{"compound": "Li₂CdSb", "space_group": "Fm3̄m", "method": "DFT-r2SCAN", "net magnetization [μB per atom]": 0.00}
{"compound": "Cu₂Mn₅O₁₂", "space_group": "P1̄", "method": "DFT-PBE", "ρ_calc [g/cm^3]": 4.85, "formation energy ΔEcp relative to the most competing phases [meV/atom]": 28, "cohesive energy of the solid [eV/atom]": 4.79}
{"compound": "Co₈O₂(AsO₆)(AsO₄)₂", "space_group": "P1̄", "method": "r2SCAN+U", "largest site-resolved magnetic moment [Bohr magnetons]": 2.91, "volume magnetization μ0M [T]": 0.00}
{"compound": "PtI₃Cl", "space_group": "P1̄", "method": "DFT-HSE06", "theoretical minimum direct energy gap [eV]": 1.27}